Computed values

- corundum (Al2O3), nearest-neighbor Ca_Al–F_O pair, charge -1, spin 1/2, about C1 symmetry, nucleus: Ca with 5 O at 2.08 to 2.36 Å and 1 F at 2.09 Å, part of the defect, 3.23 Å from the atom with the most spin: hybrid DFT (HSE06) (remark: this charge is never the stable one; the isotropic part lacks core polarization) smallest principal ⁴³Ca hyperfine interaction constant by absolute value -41.6 MHz, principal ⁴³Ca hyperfine coupling of middle magnitude -42.3 MHz, largest principal ⁴³Ca hyperfine interaction constant by absolute value -53.3 MHz
- wurtzite AlN (P63mc), Ca_Al, charge 0, spin 1/2, about Cs symmetry, nucleus: Ca with 5 N at 2.18 to 2.91 Å, part of the defect, 2.22 Å from the atom with the most spin: hybrid DFT (HSE06) (remark: the isotropic part lacks core polarization) smallest principal ⁴³Ca hyperfine interaction constant by absolute value -4.19 MHz, principal ⁴³Ca hyperfine coupling of middle magnitude -4.33 MHz, largest principal ⁴³Ca hyperfine interaction constant by absolute value -29.2 MHz